{"formula": "VCr", "sg": "No. 227", "case": "(111) face, thickness t = 16.6 Å", "xc": "r2SCAN+rVV10", "mean density of states in a window of roughly ±0.2 eV centred on E_F [states/eV per atom]": 0.871}
{"formula": "Ti5Ta", "sg": "No. 189", "case": "(10-10) face, thickness t = 4.3 Å", "xc": "hybrid DFT (HSE06)", "mean density of states in a window of roughly ±0.2 eV centred on E_F [states/eV per atom]": 1.566}